Simulation summary

- antiperovskite K3OI: GGA-PBEsol lowest ω_opt(Γ) (< 0 if imaginary) 67.60 1/cm
- In3TiRh4 [P4/mmm]: HSE theoretical bandgap 0.0 eV